{"compound": "NaHg2GaS4", "space_group": "I-42m, tetragonal", "system": "+1.5% (001) biaxial strain", "method": "HSE06", "calculated band gap [eV]": 1.65}
{"compound": "MgSc2Fe", "space_group": "P4/mmm, tetragonal", "system": "-2% (001) biaxial strain", "method": "TM", "calculated band gap [eV]": 0.00}